MS1 run on hexagonal Gd2O3 finished: cell spin magnetic moment = 84 μB, highest spin moment of any atom = 6.822 μB
hybrid DFT (HSE06) run on rhombohedral YPt4GaAl2 (space group R-3m, no. 166), neutral aluminum-on-gallium antisite defect, 32 atoms/cell finished: D(E) averaged from about 0.4 eV below to about 0.4 eV above E_F = 0.206 states/eV per atom